## Ag2PtO3 (C2/m), (010) surface
DFT-r2SCAN results
remark: may be polar
surface energy γ: 0.75 J/m2